We ran DFT-r2SCAN on Sc$_{2}$CAs [P6$_{3}$/mmc] and found that its interband imaginary permittivity ε″ at 3 eV is 7.0 and its interband imaginary permittivity ε″ at 5 eV is 7.6. We ran DFT-r2SCAN on Mg2Ag3 [C2/m] and found that its interband imaginary permittivity ε″ at 0.5 eV is 42, its interband imaginary permittivity ε″ at 0.75 eV is 52, its interband imaginary permittivity ε″ at 1 eV is 25, its interband imaginary permittivity ε″ at 1.25 eV is 11, its interband imaginary permittivity ε″ at 1.5 eV is 5.9 and its interband imaginary permittivity ε″ at 2 eV is 7.7. When Ca$_{2}$Zn$_{7}$ [R$\bar{3}$m] is calculated with DFT-r2SCAN, the interband imaginary permittivity ε″ at 3 eV is 9.8 and the interband imaginary permittivity ε″ at 5 eV is 5.3. We ran DFT-r2SCAN on Hf3ZrZn4 [P4/mmm] and found that its interband imaginary permittivity ε″ at 0.5 eV is 45, its interband imaginary permittivity ε″ at 0.75 eV is 38, its interband imaginary permittivity ε″ at 1 eV is 30, its interband imaginary permittivity ε″ at 1.25 eV is 24, its interband imaginary permittivity ε″ at 1.5 eV is 27 and its interband imaginary permittivity ε″ at 2 eV is 27. When Ag$_{2}$Sn$_{2}$Bi [P4/mbm] is calculated with DFT-r2SCAN, the interband imaginary permittivity ε″ at 3 eV is 11 and the interband imaginary permittivity ε″ at 5 eV is 3.2. When HfPd2Cu [Pmmn] is calculated with DFT-r2SCAN, the interband imaginary permittivity ε″ at 0.5 eV is 27, the interband imaginary permittivity ε″ at 0.75 eV is 25, the interband imaginary permittivity ε″ at 1 eV is 21, the interband imaginary permittivity ε″ at 1.25 eV is 16, the interband imaginary permittivity ε″ at 1.5 eV is 15 and the interband imaginary permittivity ε″ at 2 eV is 17. When Sc$_{2}$IrPd [P4/mmm] is calculated with DFT-r2SCAN, the interband imaginary permittivity ε″ at 3 eV is 6.5 and the interband imaginary permittivity ε″ at 5 eV is 16. When Pt5Ag [P4/mmm] is calculated with DFT-r2SCAN, the interband imaginary permittivity ε″ at 0.5 eV is 162, the interband imaginary permittivity ε″ at 0.75 eV is 87, the interband imaginary permittivity ε″ at 1 eV is 53, the interband imaginary permittivity ε″ at 1.25 eV is 41, the interband imaginary permittivity ε″ at 1.5 eV is 32 and the interband imaginary permittivity ε″ at 2 eV is 20. When Zr$_{2}$B$_{3}$ [Cmcm] is calculated with DFT-r2SCAN, the interband imaginary permittivity ε″ at 0.5 eV is 24, the interband imaginary permittivity ε″ at 0.75 eV is 31, the interband imaginary permittivity ε″ at 1 eV is 28, the interband imaginary permittivity ε″ at 1.25 eV is 23, the interband imaginary permittivity ε″ at 1.5 eV is 20 and the interband imaginary permittivity ε″ at 2 eV is 19. We ran DFT-r2SCAN on NiIrB [F$\bar{4}$3m] and found that its interband imaginary permittivity ε″ at 3 eV is 9.4 and its interband imaginary permittivity ε″ at 5 eV is 10. When post-perovskite calcium iridate is calculated with DFT-r2SCAN, the interband imaginary permittivity ε″ at 3 eV is 3.5 and the interband imaginary permittivity ε″ at 5 eV is 2.1. We ran DFT-r2SCAN on HfNi$_{3}$ [R$\bar{3}$m] and found that its interband imaginary permittivity ε″ at 0.5 eV is 9.1, its interband imaginary permittivity ε″ at 0.75 eV is 25, its interband imaginary permittivity ε″ at 1 eV is 28, its interband imaginary permittivity ε″ at 1.25 eV is 41, its interband imaginary permittivity ε″ at 1.5 eV is 37 and its interband imaginary permittivity ε″ at 2 eV is 33. When D022 HfGa$_{3}$ [I4/mmm] is calculated with DFT-r2SCAN, the interband imaginary permittivity ε″ at 0.5 eV is 20, the interband imaginary permittivity ε″ at 0.75 eV is 13, the interband imaginary permittivity ε″ at 1 eV is 14, the interband imaginary permittivity ε″ at 1.25 eV is 13, the interband imaginary permittivity ε″ at 1.5 eV is 18 and the interband imaginary permittivity ε″ at 2 eV is 24. When La$_{2}$MgCu$_{3}$ [P$\bar{3}$m1] is calculated with DFT-r2SCAN, the interband imaginary permittivity ε″ at 0.5 eV is 84, the interband imaginary permittivity ε″ at 0.75 eV is 55, the interband imaginary permittivity ε″ at 1 eV is 34, the interband imaginary permittivity ε″ at 1.25 eV is 22, the interband imaginary permittivity ε″ at 1.5 eV is 21 and the interband imaginary permittivity ε″ at 2 eV is 17. When Pd$_{5}$Ga [Cmmm] is calculated with DFT-r2SCAN, the interband imaginary permittivity ε″ at 3 eV is 11 and the interband imaginary permittivity ε″ at 5 eV is 5.8. We ran DFT-r2SCAN on χ-phase Mo$_{5}$Re$_{24}$ and found that its interband imaginary permittivity ε″ at 0.5 eV is 107, its interband imaginary permittivity ε″ at 0.75 eV is 74, its interband imaginary permittivity ε″ at 1 eV is 72, its interband imaginary permittivity ε″ at 1.25 eV is 55, its interband imaginary permittivity ε″ at 1.5 eV is 42 and its interband imaginary permittivity ε″ at 2 eV is 37.